crystal	symmetry	system	functional	remark	E_vac − E_VBM [eV]	experiment
indium nitride	-	film with its surfaces parallel to the (110) planes, thickness ≈ 11 Å, Al substituted for the outermost In	PBE0@PBE	-	6.46	-
Ge5SiP6	-	isolated sheet	DFT-PBE	-	5.49	-
Ga2AlP3	P3m1	(11-20) surface, 3.9 Å film	DFT-PBE	-	5.71	-
BiSbSeTe2	R3m	sheet, 2 layers	DFT (LDA)	doubtful	5.14	-
sinoite (disilicon dinitride oxide)	-	(110)-oriented surface, 14.2 Å thick film	RPBE	-	6.58	-
rhombohedral strontium subnitride	R-3m	(11-20)-oriented surface, 7.6 Å thick film	r2SCAN+D3(BJ)	-	2.12	-
trigonal Ga3AlAs2Sb2	P3m1	(11-20)-oriented surface, 4.2 Å thick film	PBE+D3	-	5.16	-
rhombohedral Li2HCl	R-3m	(10-10)-oriented surface, 5.8 Å thick film	HSE06@PBE	-	6.32	-
ilmenite cadmium metastannate	-	(0001)-oriented surface, 15.0 Å thick film	PBE+D3	-	6.51	-
orthorhombic tridymite (silica)	C2221	(110)-oriented surface, 4.4 Å thick film	DFT-PBEsol	-	8.37	SiO2 (amorphous): ionisation energy = 9.4 eV
BiSbTe3	R3m	sheet, 2 layers	PBEsol+D3(BJ)	doubtful	4.80	-
rhombohedral InGaSSe	R3m	isolated sheet, 3 ML	PBE+D3(BJ)	doubtful	4.86	-